Simulation summary

| Crystal | Case | Functional | Remark | Ti 2p3/2 binding energy (referenced to the Fermi level, calibrated to one measured line) [eV] |
|---|---|---|---|---|
| pristine TiN (100) facet | surface Ti atom (bonded to 5 N, and to Cl of the adsorbate; 0.1 Å below the adsorbate-free surface's top heavy atom; one of 3 alike) beside intact adsorbed SiHCl3, coverage 0.86 per nm² | PBEsol ΔSCF on r²SCAN+rVV10 geometries | its lab check passed, but had no case like this; its calibration, in a metal, may not carry over; at best metastable, as a reacted form is lower | 454.74 |
| bare C54-TiSi2(001) | surface Ti atom (bonded to 7 Si, and to O of the adsorbate; 0.1 Å below the adsorbate-free surface's top heavy atom) beside reacted NO (split into N (on Si and Ti) and O (on Si and Ti)), coverage 0.64 per nm² | r²SCAN ΔSCF on r²SCAN+rVV10 geometries | its lab check passed, but had no case like this; the thin slab distorts; the surface is metastable, as it has a lower form; its calibration, in a metal, may not carry over; other products may be lower | 453.75 |